| Formula | Case | Functional | Remark | q (E<sub>VBM</sub> ≤ E<sub>F</sub> ≤ E<sub>CBM</sub>, In<sub>0.5</sub>Ga<sub>0.5</sub>As) [e] |
|---|---|---|---|---|
| interstitial H near the interface of Al2O3 on cation-terminated In0.5Ga0.5As(001) | 0.4 Å into the amorphous Al2O3 from interface 1, the upper cation-terminated (001) face of In0.5Ga0.5As against Al2O3, bonded to 1 O at charge +1, bonded to 1 In at charge -1 | HSE06 hybrid DFT | one site in one model; shallow levels aren't counted | 1 |